Simulation summary

| Crystal | Space group | System | Method | Remark | Result |
|---|---|---|---|---|---|
| Ga2Pd4LaCa(11-20) surface | P-6m2, hexagonal | 8.7 Å thick film | PET-OMAD-S (machine-learned potential) | - | surface energy σ 1.0 J m-2 |
| ordered Mg0.25Zn0.75Te | - | (11-20)-oriented slab, thickness: approx. 11 Å | HSE | - | calculated VBM–CBM gap 3.0 eV |
| NiCo4Ru(010) surface | Amm2, orthorhombic | 5.0 Å thick film | GGA-PBEsol | - | magnetic moment per atom 1.3 μB per atom |
| InAu6Sc2(100) surface | C2/m, monoclinic | 8.7 Å thick film | mBEEF | - | mean density of states in a window of roughly ±0.2 eV centred on EF 0.388 states/eV per atom |
| AgYCaS3(100) surface | P21/m, monoclinic | 7.3 Å thick film | HSE | - | electron affinity (EA) 3.8 eV |
| Ni2AgAl3 | P3m1 | neutral Al vacancy (site 2 of 3), 24-atom cell | r²SCAN | - | mean density of states in a window of roughly ±0.4 eV centred on EF 0.528 states/eV per atom |
| Sc4CS3 | Cmmm, orthorhombic | - | DFT-LDA | - | mean density of states in a window of roughly ±0.4 eV centred on EF 0.309 states/eV per atom |
| ordered ZrIn0.5Al0.5 | I4/mmm, tetragonal | iron atom occupying an aluminum lattice site, sublattice concentration 1/8 | r²SCAN | - | substitution energy 1.4 eV |
| Ga2Pd4ScMg | R-3m, rhombohedral | neutral antisite scandium on the palladium sublattice (next to 4 Ga, 3 Mg and 1 Sc), 32-site supercell | rev-vdW-DF2 | - | mean density of states in a window of roughly ±0.4 eV centred on EF 0.486 states/eV per atom |
| GaIr5Mg2B2 | P4/mbm, tetragonal | - | rev-vdW-DF2 | - | mean density of states in a window of roughly ±0.4 eV centred on EF 0.300 states/eV per atom |
| AlY(001) surface | Cmcm, orthorhombic | 4.4 Å thick film | HSE12+SOC | - | calculated VBM–CBM gap 0.0 eV |
| Pt2Si | P31m, trigonal | calcium atom occupying a platinum lattice site (4-fold site), sublattice concentration 1/18 | GGA-PBEsol | - | c 3.748 angstrom; mean distance between the dopant and its 4 nearest neighbours 3.058 angstrom; relative variation of the volume per atom 6.101 % |
| Sn2HfSiO6 | R3 | - | r²SCAN | - | reciprocal of the direction-averaged inverse hole effective mass 0.470 m_0 |
| SnFe3 | P63/mmc, hexagonal | manganese atom occupying a tin lattice site, sublattice concentration 1/6 | HSE12s | doubtful: the cells may differ in a second way, such as a distortion that only some of them made, so their differences needn't come from the stated change | total magnetic moment per cell 61.58 Bohr magnetons; maximum site-projected spin moment 4.178 Bohr magnetons |
| LaScAl2 | P4/mmm | - | PET-OMat-S (machine-learned potential) | - | formation enthalpy -0.4 eV per atom |
| SnTi4N2O | P-6m2, hexagonal | neutral titanium vacancy defect (6-fold site), 32-atom host supercell, chemical potentials taken from the elemental phases | SevenNet-0 (machine-learned potential) | - | formation enthalpy 1.7 eV |